Calculated properties

Rb2Ca2PAs (#99); DFT (PBEsol); n_∞ (orientational average) 2.411
Al4PAs3 (#115); DFT (PBEsol); n_∞ (orientational average) 3.038
SrMgSF2 (#99); DFT (PBEsol); n_∞ (orientational average) 1.821; birefringence (n_e − n_o) -0.134
magnesium cadmium zinc sulfide MgCdZn2S4 (#156); DFT (PBEsol); n_∞ (orientational average) 2.365
potassium lithium cadmium sulfide KLiCdS2 (#156); DFT (PBEsol); n_∞ (orientational average) 2.152
Ba3Sc4O9 (R-3); DFT (r2SCAN); n_∞ (orientational average) 2.081; birefringence (n_e − n_o) 0.058
barium strontium oxide Ba2SrO3 (#71); DFT (PBEsol); n_∞ (orientational average) 2.046
zirconium platinum antimonide Zr3Pt4Sb4 (#121); DFT (PBEsol); n_∞ (orientational average) 4.145